When an inhibitor layer of aniline (bound by aniline → C6H6N* + ½ H2) on clean Co(0001) surface (cell footprint 1.47 nm²) is calculated with RPBE//r²SCAN+rVV10 (remark: r2SCAN+rVV10 missed its lab check on layers' densities and losses), the reaction energy per molecule for raising the grafting density from 0 to 0.7 nm⁻² is 0.60 eV, the reaction energy per molecule for raising the grafting density from 0.7 to 1.4 nm⁻² is 0.94 eV, the reaction energy per molecule for raising the grafting density from 1.4 to 2 nm⁻² is 1.26 eV and the reaction energy per molecule for raising the grafting density from 2 to 2.7 nm⁻² is 1.05 eV.
When an inhibitor layer of 2,2,6,6-tetramethyl-3,5-heptanedione (enol) (bound by Hthd → C11H19O2* + ½ H2) on clean W(110) surface (cell footprint 1.48 nm²) is calculated with optB88-vdW//r²SCAN+rVV10 (remark: r2SCAN+rVV10 missed its lab check on layers' densities and losses; this form may be reached only by further steps), the reaction energy per molecule for raising the grafting density from 0 to 0.7 nm⁻² is -3.23 eV, the reaction energy per molecule for raising the grafting density from 0.7 to 1.3 nm⁻² is -3.38 eV and the reaction energy per molecule for raising the grafting density from 1.3 to 2 nm⁻² is -0.71 eV.
When an inhibitor layer of benzotriazole (bound by benzotriazole + NH2* → C6H4N3* + NH3) on a-Si$_3$N$_4$ with 4.3 NH$_2$/nm² and 4.3 NH/nm² (cell footprint 1.16 nm²) is calculated with rev-vdW-DF2//r²SCAN+rVV10 (remark: r2SCAN+rVV10 missed its lab check on layers' densities and losses; one patch of a glass that a learned potential made; the slab has a lower form), the reaction energy per molecule for raising the grafting density from 0 to 0.9 nm⁻² is -0.49 eV, the reaction energy per molecule for raising the grafting density from 0.9 to 1.7 nm⁻² is -0.41 eV, the reaction energy per molecule for raising the grafting density from 1.7 to 2.6 nm⁻² is -0.21 eV, the reaction energy per molecule for raising the grafting density from 2.6 to 3.4 nm⁻² is -0.01 eV and the reaction energy per molecule for raising the grafting density from 3.4 to 4.3 nm⁻² is 0.51 eV.
When an inhibitor layer of butylamine (bound by BuNH2 + OH* → C4H10N* + H2O) on OH-terminated amorphous HfO$_2$ (6.7 OH nm⁻²) (cell footprint 1.19 nm²) is calculated with ωB97M-V//r²SCAN+rVV10 (remark: r2SCAN+rVV10 missed its lab check on layers' densities and losses; one patch of a glass that a learned potential made), the reaction energy per molecule for raising the grafting density from 0 to 0.8 nm⁻² is 0.29 eV, the reaction energy per molecule for raising the grafting density from 0.8 to 1.7 nm⁻² is 0.32 eV, the reaction energy per molecule for raising the grafting density from 1.7 to 2.5 nm⁻² is 0.22 eV and the reaction energy per molecule for raising the grafting density from 2.5 to 3.3 nm⁻² is 0.36 eV.
When an inhibitor layer of aniline (bound by aniline → C6H6N* + ½ H2) on bare Cu(111) (1.48 nm² cell) is calculated with r²SCAN+rVV10 (remark: this method missed its lab check on layers' densities and losses), the reaction energy per molecule for raising the grafting density from 4 to 4.7 nm⁻² is -0.06 eV.
We ran optB88-vdW on rev-vdW-DF2 geometries on an ordered monolayer of the thiol C10H5F17S (R-SH → RS* + ½ H2, R = 1H,1H,2H,2H-perfluorodecyl) on bare Mo(110) surface (remark: not checked against measurements; a small difference, which magnifies errors) and found that its differential reaction energy per molecule from 2.38 to 2.86 molecules/nm² (negative = favorable) is -3.7 eV and its differential reaction energy per molecule from 2.86 to 3.58 molecules/nm² (negative = favorable) is -3.1 eV.
We ran r²SCAN+rVV10 on an inhibitor layer of trichloro(propyl)silane (bound by Si(nPr)Cl3 → SiC3H7Cl* + 2 Cl*) on clean Ru(0001) surface (cell footprint 1.57 nm²) (remark: this method missed its lab check on layers' densities and losses; the first product reacted further) and found that its reaction energy per molecule for raising the grafting density from 0 to 0.6 nm⁻² is -4.30 eV, its reaction energy per molecule for raising the grafting density from 0.6 to 1.3 nm⁻² is -4.19 eV and its reaction energy per molecule for raising the grafting density from 1.3 to 1.9 nm⁻² is -3.09 eV.
When an inhibitor layer of trimethoxy(phenyl)silane (bound by SiPh(OMe)3 → SiC8H11O2* + CH3O*) on pristine TiN(100) (cell footprint 1.78 nm²) is calculated with RPBE//r²SCAN+rVV10 (remark: r2SCAN+rVV10 missed its lab check on layers' densities and losses), the reaction energy per molecule for raising the grafting density from 0 to 0.6 nm⁻² is 0.72 eV.